* orthorhombic K2LiScP2 [Ibam]: DD-r2SCANH computed bandgap 2.58 eV
* tetragonal PbBiF5 [P4/nmm]: r2SCAN+rVV10 computed bandgap 5.31 eV